Computed values

BaAlGeH in P3m1
functional: DFT (LDA)
directional harmonic mean hole mass ⟨1/m$_h$*⟩⁻¹: 0.633 m0

Gd2Ti2O7 in C2/m
functional: DFT-PBEsol
remark: doubtful
electron effective mass m*: 6.43 m0

KNaBa$_2$Br$_6$ in R3
functional: PET-OMAD-S (machine-learned potential)
bulk modulus: 14 GPa

BaAg$_2$SnSe$_3$Te in P1, under biaxial strain of -3% in the (001) plane, other dimensions fixed
functional: DFT (r2SCAN)
median of the optical transition energies: 4.362 eV
strain energy: 12.53 meV atom⁻¹
half-trace of the in-plane stress tensor (compression negative): -2.257 GPa

krypton (Kr) in Fm$\bar{3}$m, under an applied pressure of 4 GPa
functional: HSE06+D3
average volume per atom: 33.6 Å³/atom

Ni$_5$Co$_2$SiGe$_3$ in P3m1
functional: TM
remark: doubtful: it includes the strain energy of another functional's geometry
formation enthalpy: -0.32 eV/atom

CaNiSnGe2 in I4mm
functional: SevenNet-l3i5 (machine-learned potential)
formation enthalpy: -0.41 eV/atom

Hf$_8$NiCo$_3$ in P4/mmm
functional: DFT (LDA)
density of states N(E) averaged over approximately E$_F$ ± 0.4 eV: 1.146 states/eV per atom
spin polarization around the Fermi energy: -3.17 %
maximum spin magnetic moment on a single atom: 0.225 μ_B

Pb$_3$Cd$_2$S$_5$ in I4/mmm, -0.75% (100) biaxial strain
functional: HISS+SOC
theoretical VBM–CBM gap: 0.77 eV

Sc$_4$RhNi$_2$Zn in R$\bar{3}$m
functional: SevenNet-0 (machine-learned potential)
bulk modulus: 95 GPa

BaNiC$_2$O$_6$ in R$\bar{3}$m
functional: hybrid DFT (HSE06)
remark: not the ground state; doubtful
directional harmonic mean hole mass ⟨1/m$_h$*⟩⁻¹: 1.724 m0

TaMn$_2$Ga in P4/mmm, under biaxial strain of +3.6% in the (001) plane, other dimensions fixed
functional: rMS-RPBEl
net spin moment: 0.98 μ_B/atom

La$_2$NP in P4/nmm
functional: DFT (r2SCAN)
average volume per atom: 24.2 Å³/atom

Pb$_3$S$_2$Te in P6$_3$mc
functional: DFT (r2SCAN)
average volume per atom: 37.5 Å³/atom

ZnAuAg3 in Cm, Cm order with 56% unlike pairs
functional: DFT (r2SCAN)
theoretical VBM–CBM gap: 0.00 eV

B2 titanium aluminide in Pm$\bar{3}$m
functional: r2SCAN-L
formation enthalpy: -0.30 eV/atom
experimental value: TiAl (P4/mmm): formation enthalpy -17.4 kcal/mol (298 K)